Relaxed structures from a DFT study of Si2H6 adsorbed on Co/Si-terminated CoSi(100) precovered with 3.4 CH2CHCH2 per nm²

They can include metastable forms and reference structures, such as a clean host or a free molecule. Learned potentials proposed many of the starting structures, and made any amorphous part.

A slab (C12Co48H26Si50), relaxed in rev-vdW-DF2 with the first 48 atoms held:
136
Lattice="12.4992 0 0 -3.1248 9.3744 0 0 0 27.5" pbc="T T F"
Co 0 2.219 6
Co 6.25 2.219 6
Co 3.125 5.344 6
Co 9.374 5.344 6
Co 0 8.469 6
Co 6.25 8.469 6
Si 0.983 0 6.055
Si 7.232 0 6.055
Si 4.107 3.125 6.055
Si 10.357 3.125 6.055
Si 0.983 6.25 6.055
Si 7.232 6.25 6.055
Si 4.687 0.58 6.874
Si 10.937 0.58 6.874
Co 2.468 1.562 6.929
Co 8.718 1.562 6.929
Si 1.562 3.704 6.874
Si 7.812 3.704 6.874
Co -0.657 4.687 6.929
Co 5.593 4.687 6.929
Si -1.562 6.829 6.874
Si 4.687 6.829 6.874
Co 2.468 7.812 6.929
Co 8.718 7.812 6.929
Co 4.687 2.468 8.21
Co 10.937 2.468 8.21
Co 1.562 5.593 8.21
Co 7.812 5.593 8.21
Co -1.562 8.718 8.21
Co 4.687 8.718 8.21
Si 0.58 1.562 8.264
Si 6.829 1.562 8.264
Si 3.704 4.687 8.264
Si 9.954 4.687 8.264
Si 0.58 7.812 8.264
Si 6.829 7.812 8.264
Co 5.344 0 9.138
Co 11.594 0 9.138
Si 3.125 0.983 9.084
Si 9.374 0.983 9.084
Co 2.219 3.125 9.138
Co 8.469 3.125 9.138
Si 0 4.107 9.084
Si 6.25 4.107 9.084
Co -0.906 6.25 9.138
Co 5.344 6.25 9.138
Si 3.125 7.232 9.084
Si 9.374 7.232 9.084
Co 0.029 2.245 10.414
Co 6.26 2.235 10.415
Co 9.394 5.347 10.414
Co 3.143 5.359 10.418
Co 0.021 8.483 10.414
Co 6.249 8.468 10.41
Si 0.992 0.023 10.469
Si 4.105 3.124 10.506
Si 10.371 3.137 10.482
Si 0.983 6.249 10.501
Si 7.228 6.228 10.49
Si 4.096 9.362 10.497
Si 4.705 0.552 11.318
Si 10.953 0.565 11.272
Co 8.712 1.54 11.32
Si 1.583 3.691 11.323
Si 7.837 3.66 11.307
Si -1.547 6.824 11.29
Si 4.706 6.792 11.319
Co 8.689 7.82 11.297
Co 2.475 1.543 11.379
Co 5.606 4.644 11.398
Co -0.66 4.678 11.402
Co 2.475 7.774 11.395
Co 10.995 2.415 12.55
Co -1.55 8.727 12.534
Co 4.72 2.435 12.581
Co 7.843 5.516 12.585
Co 1.576 5.575 12.58
Co 4.713 8.689 12.592
Si 0.594 1.536 12.849
Si 9.983 4.619 12.82
Si 6.839 7.736 12.801
Si 6.839 1.528 12.863
Si 3.722 4.659 12.864
Si 0.571 7.772 12.853
Si 9.393 7.153 13.348
Si 9.458 0.837 13.406
Co 8.597 2.938 13.512
Co 2.255 3.05 13.474
Co 5.415 6.143 13.477
Co -1.033 6.256 13.521
Co 2.252 9.275 13.466
Si 3.242 0.854 13.596
Si 6.4 3.921 13.638
Si 0.127 4.024 13.602
Si 3.254 7.076 13.613
Co 8.445 9.253 13.555
H 8.881 8.477 14.804
H 8.547 3.608 14.86
C 5.811 0.303 15.438
C 2.555 0.882 15.405
C 1.914 2.229 15.385
C -0.459 4.188 15.432
C -1.42 5.327 15.359
C 5.935 6.679 15.416
C 2.667 7.16 15.448
C 1.968 8.477 15.399
C 2.701 3.386 15.456
C 6.084 4.169 15.522
H 10.018 5.094 15.488
C 5.297 5.435 15.482
C -0.999 6.652 15.55
H 7.019 6.718 15.541
H 1.827 0.077 15.56
H 6.886 0.256 15.607
H 3.768 3.259 15.624
Si 10.893 0.477 15.653
Si 9.094 2.154 15.665
H 0.863 2.277 15.66
H 1.988 6.329 15.682
H 5.411 7.59 15.709
H 0.911 8.488 15.653
H 5.336 1.225 15.777
H -0.912 3.276 15.835
H 2.282 4.321 15.825
H 4.254 5.386 15.783
H 0.02 6.823 15.896
H -1.72 7.414 15.854
H 5.577 3.335 16.025
H 7.057 4.321 16.015
H 0.4 4.449 16.07
H 3.33 0.826 16.184
H 3.488 7.172 16.178
H 11.948 1.184 16.457
H 7.926 1.663 16.451
H 9.732 3.119 16.629
H 7.272 8.785 16.583

A slab (C12Co48H26Si50), relaxed in rev-vdW-DF2 with the first 48 atoms held:
136
Lattice="12.4992 0 0 -3.1248 9.3744 0 0 0 27.5" pbc="T T F"
Co 0 2.219 6
Co 6.25 2.219 6
Co 3.125 5.344 6
Co 9.374 5.344 6
Co 0 8.469 6
Co 6.25 8.469 6
Si 0.983 0 6.055
Si 7.232 0 6.055
Si 4.107 3.125 6.055
Si 10.357 3.125 6.055
Si 0.983 6.25 6.055
Si 7.232 6.25 6.055
Si 4.687 0.58 6.874
Si 10.937 0.58 6.874
Co 2.468 1.562 6.929
Co 8.718 1.562 6.929
Si 1.562 3.704 6.874
Si 7.812 3.704 6.874
Co -0.657 4.687 6.929
Co 5.593 4.687 6.929
Si -1.562 6.829 6.874
Si 4.687 6.829 6.874
Co 2.468 7.812 6.929
Co 8.718 7.812 6.929
Co 4.687 2.468 8.21
Co 10.937 2.468 8.21
Co 1.562 5.593 8.21
Co 7.812 5.593 8.21
Co -1.562 8.718 8.21
Co 4.687 8.718 8.21
Si 0.58 1.562 8.264
Si 6.829 1.562 8.264
Si 3.704 4.687 8.264
Si 9.954 4.687 8.264
Si 0.58 7.812 8.264
Si 6.829 7.812 8.264
Co 5.344 0 9.138
Co 11.594 0 9.138
Si 3.125 0.983 9.084
Si 9.374 0.983 9.084
Co 2.219 3.125 9.138
Co 8.469 3.125 9.138
Si 0 4.107 9.084
Si 6.25 4.107 9.084
Co -0.906 6.25 9.138
Co 5.344 6.25 9.138
Si 3.125 7.232 9.084
Si 9.374 7.232 9.084
Co 0.026 2.24 10.403
Co 6.267 2.233 10.413
Co 3.142 5.363 10.427
Co 9.399 5.365 10.409
Co 0.011 8.464 10.425
Co 6.258 8.471 10.416
Si 4.111 3.145 10.474
Si 10.368 3.146 10.467
Si 0.985 6.246 10.511
Si 7.229 6.248 10.499
Si -2.144 9.359 10.492
Si 4.106 9.358 10.495
Si 4.712 0.557 11.287
Si 10.959 0.569 11.276
Co 2.463 1.548 11.304
Co 8.719 1.553 11.309
Si 7.836 3.672 11.292
Si -1.558 6.804 11.348
Si 4.7 6.805 11.33
Si 1.583 3.663 11.353
Co -0.652 4.676 11.356
Co 5.596 4.66 11.386
Co 2.472 7.786 11.408
Co 8.703 7.8 11.369
Co 4.733 2.461 12.535
Co 10.999 2.467 12.528
Co 1.584 5.521 12.599
Co 7.843 5.511 12.557
Co -1.567 8.695 12.605
Co 4.706 8.713 12.603
Si 6.841 1.539 12.816
Si 0.596 1.559 12.816
Si 9.986 4.668 12.827
Si 3.714 4.633 12.878
Si 0.588 7.745 12.851
Si 6.851 7.75 12.86
Si 3.23 0.848 13.371
Si 9.471 0.874 13.39
Co 8.585 2.97 13.492
Co -0.883 6.146 13.517
Co 5.378 6.167 13.481
Co 2.204 9.337 13.511
Co 8.453 9.337 13.506
Co 2.33 2.896 13.551
Si 6.395 3.946 13.606
Si 0.052 4.045 13.636
Si 3.217 7.093 13.629
Si 9.347 7.168 13.624
H 8.528 3.645 14.834
H 9.184 9.245 14.837
C 1.392 2.638 15.429
C 5.214 5.38 15.443
C -1.801 5.91 15.448
C 5.824 6.639 15.438
C 9.352 6.558 15.447
C 2.85 8.862 15.438
C 4.873 0.349 15.524
C 2.633 3.277 15.545
C 0.149 3.469 15.467
C 6.001 4.114 15.479
C -0.638 6.682 15.501
C 2.758 7.377 15.49
Si 10.81 0.412 15.641
H 1.307 1.568 15.65
Si 9.028 2.139 15.608
H 8.561 5.819 15.623
H 6.897 6.705 15.59
H 3.847 9.291 15.563
H 5.056 1.399 15.75
H 10.744 4.861 15.74
H 4.165 5.31 15.712
H 1.732 7.054 15.664
H -0.721 7.762 15.651
H -0.738 2.904 15.768
H 2.617 4.346 15.767
H 5.276 7.522 15.762
H 3.504 2.733 15.905
H 5.447 3.272 15.908
H 0.269 6.222 15.889
H 0.788 9.331 15.875
H 6.94 4.229 16.042
H 0.268 4.308 16.171
H 9.272 7.359 16.198
H 3.411 6.931 16.251
H 7.822 1.652 16.352
H 7.156 8.625 16.41
H 11.715 1.075 16.645
H 9.713 3.063 16.584

A slab (C12Co48H26Si50), relaxed in rev-vdW-DF2 with the first 48 atoms held:
136
Lattice="12.4992 0 0 -3.1248 9.3744 0 0 0 27.5" pbc="T T F"
Co 0 2.219 6
Co 6.25 2.219 6
Co 3.125 5.344 6
Co 9.374 5.344 6
Co 0 8.469 6
Co 6.25 8.469 6
Si 0.983 0 6.055
Si 7.232 0 6.055
Si 4.107 3.125 6.055
Si 10.357 3.125 6.055
Si 0.983 6.25 6.055
Si 7.232 6.25 6.055
Si 4.687 0.58 6.874
Si 10.937 0.58 6.874
Co 2.468 1.562 6.929
Co 8.718 1.562 6.929
Si 1.562 3.704 6.874
Si 7.812 3.704 6.874
Co -0.657 4.687 6.929
Co 5.593 4.687 6.929
Si -1.562 6.829 6.874
Si 4.687 6.829 6.874
Co 2.468 7.812 6.929
Co 8.718 7.812 6.929
Co 4.687 2.468 8.21
Co 10.937 2.468 8.21
Co 1.562 5.593 8.21
Co 7.812 5.593 8.21
Co -1.562 8.718 8.21
Co 4.687 8.718 8.21
Si 0.58 1.562 8.264
Si 6.829 1.562 8.264
Si 3.704 4.687 8.264
Si 9.954 4.687 8.264
Si 0.58 7.812 8.264
Si 6.829 7.812 8.264
Co 5.344 0 9.138
Co 11.594 0 9.138
Si 3.125 0.983 9.084
Si 9.374 0.983 9.084
Co 2.219 3.125 9.138
Co 8.469 3.125 9.138
Si 0 4.107 9.084
Si 6.25 4.107 9.084
Co -0.906 6.25 9.138
Co 5.344 6.25 9.138
Si 3.125 7.232 9.084
Si 9.374 7.232 9.084
Co 0.003 2.225 10.421
Co 6.273 2.223 10.401
Co 3.14 5.367 10.413
Co 9.401 5.364 10.405
Co 0.017 8.468 10.418
Co 6.26 8.485 10.424
Si 4.106 3.132 10.466
Si 10.36 3.119 10.503
Si 0.983 6.242 10.509
Si 7.235 6.275 10.468
Si -2.149 9.357 10.488
Si 4.113 9.359 10.514
Si 4.713 0.56 11.286
Co 2.475 1.532 11.304
Si 1.569 3.656 11.331
Si 7.839 3.692 11.276
Co 5.584 4.687 11.293
Si -1.544 6.784 11.345
Si 10.935 0.546 11.352
Co 8.709 1.549 11.369
Co -0.648 4.654 11.358
Si 4.694 6.802 11.359
Co 2.464 7.799 11.392
Co 8.721 7.79 11.354
Co 4.751 2.464 12.541
Co 7.862 5.583 12.518
Co 10.943 2.441 12.604
Co 1.601 5.516 12.582
Co -1.531 8.683 12.576
Co 4.706 8.672 12.634
Si 6.858 1.5 12.831
Si 0.563 1.554 12.798
Si 3.724 4.647 12.83
Si 9.988 4.652 12.836
Si 0.607 7.739 12.858
Si 6.84 7.786 12.882
Si 3.208 0.875 13.392
Si 6.34 4.029 13.362
Co 2.312 2.938 13.5
Co 8.446 3.059 13.49
Co -0.828 6.11 13.506
Co 5.429 6.063 13.533
Co 8.557 9.237 13.486
Si 9.414 7.124 13.619
Si 3.154 7.172 13.644
Co 2.203 9.337 13.553
Si 9.425 0.936 13.662
Si 0.115 3.997 13.718
H 8.891 3.543 14.87
H 1.792 8.828 14.921
C 2.469 1.971 15.374
C 4.49 5.761 15.421
C -1.652 5.932 15.445
C 3.193 6.517 15.448
C 9.446 6.462 15.437
C -0.556 6.813 15.43
C 7.736 9.073 15.442
C 12.144 0.245 15.458
C 9.656 0.571 15.536
Si 7.434 2.703 15.531
C 1.952 3.296 15.453
H 8.709 5.652 15.526
C 5.704 6.452 15.535
H -0.737 7.889 15.509
Si 6.054 0.75 15.595
H 1.807 1.133 15.59
C 0.508 3.685 15.602
H 4.486 4.689 15.646
H 2.322 5.878 15.621
H -0.263 1.307 15.651
H 7.605 8.018 15.668
H 3.48 1.841 15.767
H 6.386 3.784 15.751
H 2.663 4.042 15.804
H -1.519 4.91 15.803
H 0.417 6.502 15.808
H 5.653 7.518 15.751
H -2.628 9.013 15.762
H 6.595 5.93 15.887
H 8.809 0.093 16.041
H 9.894 1.512 16.057
H -0.125 2.933 16.091
H 0.427 4.604 16.194
H 3.202 7.316 16.202
H 9.276 7.178 16.253
H 3.732 9.151 16.409
H 5.008 1.174 16.599
H 8.174 2.744 16.848

A slab (C12Co48H26Si50), relaxed in rev-vdW-DF2 with the first 48 atoms held:
136
Lattice="12.4992 0 0 -3.1248 9.3744 0 0 0 27.5" pbc="T T F"
Co 0 2.219 6
Co 6.25 2.219 6
Co 3.125 5.344 6
Co 9.374 5.344 6
Co 0 8.469 6
Co 6.25 8.469 6
Si 0.983 0 6.055
Si 7.232 0 6.055
Si 4.107 3.125 6.055
Si 10.357 3.125 6.055
Si 0.983 6.25 6.055
Si 7.232 6.25 6.055
Si 4.687 0.58 6.874
Si 10.937 0.58 6.874
Co 2.468 1.562 6.929
Co 8.718 1.562 6.929
Si 1.562 3.704 6.874
Si 7.812 3.704 6.874
Co -0.657 4.687 6.929
Co 5.593 4.687 6.929
Si -1.562 6.829 6.874
Si 4.687 6.829 6.874
Co 2.468 7.812 6.929
Co 8.718 7.812 6.929
Co 4.687 2.468 8.21
Co 10.937 2.468 8.21
Co 1.562 5.593 8.21
Co 7.812 5.593 8.21
Co -1.562 8.718 8.21
Co 4.687 8.718 8.21
Si 0.58 1.562 8.264
Si 6.829 1.562 8.264
Si 3.704 4.687 8.264
Si 9.954 4.687 8.264
Si 0.58 7.812 8.264
Si 6.829 7.812 8.264
Co 5.344 0 9.138
Co 11.594 0 9.138
Si 3.125 0.983 9.084
Si 9.374 0.983 9.084
Co 2.219 3.125 9.138
Co 8.469 3.125 9.138
Si 0 4.107 9.084
Si 6.25 4.107 9.084
Co -0.906 6.25 9.138
Co 5.344 6.25 9.138
Si 3.125 7.232 9.084
Si 9.374 7.232 9.084
Co 0.021 2.238 10.408
Co 6.27 2.231 10.409
Co 3.144 5.364 10.423
Co 9.399 5.368 10.412
Co 0.013 8.464 10.429
Co 6.259 8.469 10.417
Si 4.112 3.141 10.467
Si 10.367 3.148 10.466
Si 0.984 6.248 10.512
Si 7.231 6.248 10.5
Si -2.143 9.358 10.492
Si 4.105 9.356 10.497
Si 4.711 0.552 11.294
Si 10.956 0.571 11.277
Co 2.465 1.547 11.303
Co 8.716 1.554 11.31
Si 1.577 3.666 11.333
Si 7.838 3.675 11.29
Si 4.705 6.805 11.331
Co -0.653 4.677 11.354
Co 5.6 4.655 11.38
Si -1.554 6.807 11.353
Co 2.474 7.786 11.416
Co 8.703 7.802 11.373
Co 4.737 2.462 12.523
Co 10.988 2.474 12.531
Co 1.585 5.51 12.593
Co 7.84 5.511 12.564
Co -1.564 8.707 12.608
Co 4.708 8.713 12.607
Si 6.84 1.539 12.81
Si 0.588 1.573 12.794
Si 3.717 4.631 12.839
Si 9.983 4.673 12.826
Si 6.848 7.745 12.867
Si 0.588 7.752 12.863
Si 3.226 0.884 13.387
Si 9.473 0.878 13.392
Co 2.301 2.942 13.548
Co 8.579 2.976 13.5
Co -0.876 6.141 13.521
Co 5.373 6.154 13.487
Co 8.46 9.34 13.498
Co 2.202 9.352 13.529
Si 6.391 3.933 13.599
Si 3.21 7.078 13.612
Si 9.352 7.178 13.621
Si 0.055 4.03 13.661
H 8.452 3.638 14.844
H 9.197 9.306 14.831
C 5.889 4.02 15.447
C 5.118 5.295 15.417
C -1.822 5.915 15.442
C 9.346 6.588 15.447
C 2.942 8.8 15.428
C 2.451 2.236 15.523
C 0.271 3.547 15.515
C 1.761 3.461 15.47
C 5.754 6.541 15.475
C -0.637 6.653 15.513
C 2.751 7.327 15.47
H 3.968 9.171 15.508
C 5.021 0.336 15.571
Si 10.8 0.378 15.635
Si 9.086 2.16 15.601
H 4.056 5.224 15.644
H 8.541 5.867 15.636
H 1.699 7.083 15.617
H -0.169 2.561 15.697
H 2.302 4.378 15.722
H 10.692 4.856 15.699
H 6.825 6.568 15.659
H -0.692 7.734 15.675
H 1.881 1.331 15.767
H 5.27 1.369 15.806
H 5.276 3.174 15.772
H 5.224 7.426 15.817
H 3.478 2.242 15.88
H 0.253 6.165 15.904
H 0.934 9.355 15.949
H 6.777 4.081 16.096
H 3.352 6.828 16.241
H 9.286 7.4 16.188
H -0.092 4.241 16.283
H 7.108 8.57 16.343
H 7.911 1.697 16.414
H 9.85 3.087 16.509
H 11.692 0.992 16.684

A slab (C12Co48H26Si50), relaxed in rev-vdW-DF2 with the first 48 atoms held:
136
Lattice="12.4992 0 0 -3.1248 9.3744 0 0 0 27.5" pbc="T T F"
Co 0 2.219 6
Co 6.25 2.219 6
Co 3.125 5.344 6
Co 9.374 5.344 6
Co 0 8.469 6
Co 6.25 8.469 6
Si 0.983 0 6.055
Si 7.232 0 6.055
Si 4.107 3.125 6.055
Si 10.357 3.125 6.055
Si 0.983 6.25 6.055
Si 7.232 6.25 6.055
Si 4.687 0.58 6.874
Si 10.937 0.58 6.874
Co 2.468 1.562 6.929
Co 8.718 1.562 6.929
Si 1.562 3.704 6.874
Si 7.812 3.704 6.874
Co -0.657 4.687 6.929
Co 5.593 4.687 6.929
Si -1.562 6.829 6.874
Si 4.687 6.829 6.874
Co 2.468 7.812 6.929
Co 8.718 7.812 6.929
Co 4.687 2.468 8.21
Co 10.937 2.468 8.21
Co 1.562 5.593 8.21
Co 7.812 5.593 8.21
Co -1.562 8.718 8.21
Co 4.687 8.718 8.21
Si 0.58 1.562 8.264
Si 6.829 1.562 8.264
Si 3.704 4.687 8.264
Si 9.954 4.687 8.264
Si 0.58 7.812 8.264
Si 6.829 7.812 8.264
Co 5.344 0 9.138
Co 11.594 0 9.138
Si 3.125 0.983 9.084
Si 9.374 0.983 9.084
Co 2.219 3.125 9.138
Co 8.469 3.125 9.138
Si 0 4.107 9.084
Si 6.25 4.107 9.084
Co -0.906 6.25 9.138
Co 5.344 6.25 9.138
Si 3.125 7.232 9.084
Si 9.374 7.232 9.084
Co 0.02 2.211 10.428
Co 6.257 2.221 10.405
Co 3.148 5.363 10.41
Co 9.391 5.36 10.405
Co 0.02 8.486 10.418
Co 6.266 8.489 10.422
Si 4.1 3.114 10.494
Si 10.363 3.103 10.485
Si 0.99 6.265 10.472
Si 7.231 6.278 10.467
Si -2.142 9.364 10.514
Si 4.112 9.363 10.502
Si 4.702 0.561 11.314
Si 1.593 3.674 11.304
Si 7.826 3.696 11.266
Co -0.653 4.664 11.301
Co 5.58 4.683 11.298
Si -1.548 6.776 11.33
Si 10.95 0.538 11.36
Co 2.474 1.526 11.416
Co 8.713 1.548 11.356
Si 4.703 6.8 11.354
Co 2.471 7.805 11.366
Co 8.719 7.785 11.358
Co 1.615 5.592 12.534
Co 7.847 5.588 12.524
Co 10.948 2.444 12.595
Co 4.705 2.454 12.592
Co -1.526 8.61 12.584
Co 4.725 8.675 12.607
Si 6.854 1.527 12.801
Si 3.712 4.662 12.822
Si 9.963 4.672 12.784
Si 0.592 1.497 12.856
Si 0.608 7.745 12.857
Si 6.842 7.777 12.879
Si 0.101 4.002 13.392
Si 6.332 4.021 13.377
Co 2.193 3.077 13.548
Co 8.461 3.07 13.456
Co -0.833 6.051 13.548
Co 5.422 6.058 13.54
Co 8.555 9.219 13.51
Co 2.291 9.324 13.508
Si 3.226 0.808 13.587
Si 9.41 0.942 13.633
Si 3.176 7.184 13.623
Si 9.424 7.095 13.656
H 8.917 3.557 14.83
H 1.9 8.82 14.881
C 2.752 0.922 15.427
C 4.452 5.754 15.424
C 3.184 6.557 15.431
C 7.668 9.082 15.44
C 12.066 0.267 15.495
C 9.585 0.568 15.508
C 2.893 2.401 15.461
Si 7.458 2.715 15.483
C -0.671 5.317 15.512
C -1.415 6.512 15.479
C 9.585 6.53 15.5
H 1.72 0.632 15.577
Si 6.134 0.74 15.556
H 3.91 2.784 15.575
C 1.821 3.281 15.61
H 6.331 3.744 15.619
H 4.4 4.684 15.639
H 9.176 5.513 15.599
H 2.278 5.972 15.613
C 5.686 6.406 15.552
H -0.343 1.337 15.695
H -1.202 4.386 15.748
H 7.55 8.026 15.669
H -0.906 7.443 15.752
H 5.662 7.471 15.778
H -2.739 9.022 15.848
H 0.853 2.89 15.931
H 2.032 4.297 15.931
H 0.354 5.367 15.876
H 6.565 5.861 15.902
H 8.73 0.069 15.973
H 3.407 0.38 16.119
H 9.8 1.496 16.058
H 3.227 7.372 16.165
H 9.17 7.16 16.297
H 3.813 9.142 16.366
H 5.128 1.175 16.585
H 8.142 2.864 16.823

A slab (C12Co48H26Si50), relaxed in rev-vdW-DF2 with the first 48 atoms held:
136
Lattice="12.4992 0 0 -3.1248 9.3744 0 0 0 27.5" pbc="T T F"
Co 0 2.219 6
Co 6.25 2.219 6
Co 3.125 5.344 6
Co 9.374 5.344 6
Co 0 8.469 6
Co 6.25 8.469 6
Si 0.983 0 6.055
Si 7.232 0 6.055
Si 4.107 3.125 6.055
Si 10.357 3.125 6.055
Si 0.983 6.25 6.055
Si 7.232 6.25 6.055
Si 4.687 0.58 6.874
Si 10.937 0.58 6.874
Co 2.468 1.562 6.929
Co 8.718 1.562 6.929
Si 1.562 3.704 6.874
Si 7.812 3.704 6.874
Co -0.657 4.687 6.929
Co 5.593 4.687 6.929
Si -1.562 6.829 6.874
Si 4.687 6.829 6.874
Co 2.468 7.812 6.929
Co 8.718 7.812 6.929
Co 4.687 2.468 8.21
Co 10.937 2.468 8.21
Co 1.562 5.593 8.21
Co 7.812 5.593 8.21
Co -1.562 8.718 8.21
Co 4.687 8.718 8.21
Si 0.58 1.562 8.264
Si 6.829 1.562 8.264
Si 3.704 4.687 8.264
Si 9.954 4.687 8.264
Si 0.58 7.812 8.264
Si 6.829 7.812 8.264
Co 5.344 0 9.138
Co 11.594 0 9.138
Si 3.125 0.983 9.084
Si 9.374 0.983 9.084
Co 2.219 3.125 9.138
Co 8.469 3.125 9.138
Si 0 4.107 9.084
Si 6.25 4.107 9.084
Co -0.906 6.25 9.138
Co 5.344 6.25 9.138
Si 3.125 7.232 9.084
Si 9.374 7.232 9.084
Co 0.02 2.243 10.418
Co 6.271 2.242 10.418
Co 3.143 5.349 10.417
Co 9.393 5.347 10.417
Co 0.012 8.468 10.417
Co 6.262 8.467 10.416
Si 4.112 3.146 10.487
Si 10.361 3.146 10.489
Si 0.98 6.232 10.501
Si 7.231 6.23 10.502
Si -2.143 9.367 10.482
Si 4.107 9.366 10.482
Si 4.7 0.575 11.265
Si 10.95 0.575 11.264
Co 2.474 1.556 11.31
Co 8.726 1.553 11.312
Si 1.582 3.673 11.345
Si 7.834 3.668 11.348
Si -1.556 6.803 11.341
Si 4.695 6.802 11.34
Co 2.471 7.763 11.324
Co 8.722 7.761 11.323
Co -0.656 4.68 11.375
Co 5.596 4.677 11.372
Co 4.755 2.491 12.565
Co 11.004 2.491 12.568
Co 1.592 5.536 12.6
Co 7.843 5.53 12.601
Co -1.559 8.715 12.572
Co 4.691 8.713 12.571
Si 0.611 1.561 12.822
Si 6.859 1.557 12.818
Si 0.587 7.765 12.821
Si 6.837 7.764 12.82
Si 3.72 4.672 12.866
Si 9.968 4.666 12.874
Co 2.191 9.348 13.323
Co 8.446 9.346 13.316
Si 3.231 0.881 13.398
Si 9.486 0.875 13.404
Co -0.861 6.166 13.524
Co 5.397 6.159 13.52
Co 2.306 2.97 13.563
Co 8.555 2.954 13.574
Si 3.148 7.201 13.567
Si 9.396 7.199 13.567
Si 0.049 4.042 13.672
Si 6.301 4.036 13.674
C 8.735 2.218 15.542
C 2.515 2.278 15.529
C 7.99 3.416 15.5
C 0.245 3.488 15.522
C 1.747 3.46 15.488
C 6.488 3.469 15.521
C -1.739 6.228 15.498
C 4.528 6.209 15.489
C 5.822 6.745 15.47
C -0.45 6.774 15.471
C 3.297 7.064 15.486
C 9.516 7.067 15.488
H -0.178 2.478 15.638
H 6.05 2.463 15.627
H 5.952 7.825 15.578
H -0.333 7.858 15.558
H 2.245 4.403 15.733
H 2.008 1.337 15.774
H 8.206 1.286 15.773
H 3.56 2.336 15.844
H 8.502 4.348 15.761
H 4.391 5.161 15.767
H 10.635 5.179 15.781
H 6.661 6.143 15.819
H 0.397 6.188 15.828
H 9.775 2.252 15.878
H 3.476 8.056 15.926
H 9.668 8.056 15.945
H 2.436 6.598 15.979
H 8.657 6.575 15.961
H 6.087 4.13 16.304
H -0.159 4.152 16.302
H 4.58 0.136 16.435
H -1.857 9.318 17.878
Si 1.336 9.302 17.915
H 1.568 7.856 18.208
H 5.531 0.727 18.586
Si 2.345 0.562 18.71
H 2.177 2.045 18.683
H 2.184 0.087 20.117

A slab (C12Co48H26Si50), relaxed in rev-vdW-DF2 with the first 48 atoms held:
136
Lattice="12.4992 0 0 -3.1248 9.3744 0 0 0 27.5" pbc="T T F"
Co 0 2.219 6
Co 6.25 2.219 6
Co 3.125 5.344 6
Co 9.374 5.344 6
Co 0 8.469 6
Co 6.25 8.469 6
Si 0.983 0 6.055
Si 7.232 0 6.055
Si 4.107 3.125 6.055
Si 10.357 3.125 6.055
Si 0.983 6.25 6.055
Si 7.232 6.25 6.055
Si 4.687 0.58 6.874
Si 10.937 0.58 6.874
Co 2.468 1.562 6.929
Co 8.718 1.562 6.929
Si 1.562 3.704 6.874
Si 7.812 3.704 6.874
Co -0.657 4.687 6.929
Co 5.593 4.687 6.929
Si -1.562 6.829 6.874
Si 4.687 6.829 6.874
Co 2.468 7.812 6.929
Co 8.718 7.812 6.929
Co 4.687 2.468 8.21
Co 10.937 2.468 8.21
Co 1.562 5.593 8.21
Co 7.812 5.593 8.21
Co -1.562 8.718 8.21
Co 4.687 8.718 8.21
Si 0.58 1.562 8.264
Si 6.829 1.562 8.264
Si 3.704 4.687 8.264
Si 9.954 4.687 8.264
Si 0.58 7.812 8.264
Si 6.829 7.812 8.264
Co 5.344 0 9.138
Co 11.594 0 9.138
Si 3.125 0.983 9.084
Si 9.374 0.983 9.084
Co 2.219 3.125 9.138
Co 8.469 3.125 9.138
Si 0 4.107 9.084
Si 6.25 4.107 9.084
Co -0.906 6.25 9.138
Co 5.344 6.25 9.138
Si 3.125 7.232 9.084
Si 9.374 7.232 9.084
Co 0.028 2.223 10.409
Co 6.252 2.231 10.413
Co 3.154 5.366 10.419
Co 9.392 5.361 10.404
Co 0.012 8.486 10.424
Co 6.263 8.472 10.414
Si 4.104 3.123 10.506
Si 10.363 3.13 10.46
Si 7.23 6.241 10.499
Si 0.991 6.275 10.476
Si -2.139 9.364 10.508
Si 4.101 9.364 10.495
Si 4.694 0.559 11.32
Si 10.958 0.557 11.283
Co 8.711 1.547 11.316
Si 1.595 3.695 11.293
Si 7.828 3.663 11.293
Co -0.661 4.691 11.292
Si -1.559 6.796 11.348
Si 4.716 6.801 11.323
Co 2.463 1.537 11.406
Co 5.602 4.645 11.391
Co 2.477 7.794 11.39
Co 8.703 7.787 11.368
Co 10.985 2.461 12.539
Co 1.612 5.601 12.539
Co 4.695 2.441 12.589
Co 7.851 5.503 12.56
Co -1.565 8.647 12.598
Co 4.731 8.703 12.589
Si 0.595 1.522 12.811
Si 6.833 1.542 12.849
Si 9.984 4.663 12.806
Si 3.724 4.653 12.863
Si 6.866 7.743 12.858
Si 0.577 7.777 12.876
Si 9.464 0.865 13.412
Si 0.08 4.022 13.354
Co 8.58 2.97 13.5
Co 2.159 3.096 13.506
Co -0.828 6.06 13.548
Co 5.411 6.147 13.47
Co 2.254 9.303 13.471
Co 8.464 9.318 13.51
Si 3.232 0.863 13.622
Si 6.389 3.927 13.626
Si 3.264 7.115 13.601
Si 9.375 7.144 13.636
H 8.481 3.66 14.836
H 9.162 9.146 14.849
C 5.898 0.38 15.42
C 2.57 0.971 15.444
C 1.759 2.226 15.374
C 5.212 5.41 15.446
C -1.756 5.78 15.434
C 5.888 6.637 15.418
C 2.042 8.559 15.426
H 0.683 2.133 15.542
C 2.349 3.488 15.524
C 5.94 4.107 15.49
C -0.547 6.468 15.548
C 9.436 6.511 15.46
C 2.737 7.24 15.451
H 6.979 0.332 15.556
Si 10.871 0.447 15.646
Si 9.178 2.231 15.602
H 6.963 6.654 15.572
H 1.958 0.1 15.715
H 10.727 4.713 15.662
H 4.16 5.398 15.726
H 8.607 5.823 15.668
H 2.082 6.414 15.738
H 5.385 7.556 15.716
H 1.004 8.584 15.744
H 5.437 1.307 15.76
H 3.397 3.537 15.817
H 1.739 4.336 15.838
H -0.579 7.535 15.765
H 5.32 3.281 15.861
H 0.329 5.938 15.917
H 6.851 4.155 16.106
H 3.591 7.264 16.14
H 3.391 1.073 16.171
H 9.422 7.316 16.213
H 10.061 3.151 16.395
H 8.075 1.871 16.549
H 7.239 8.686 16.475
H 11.808 1.171 16.576
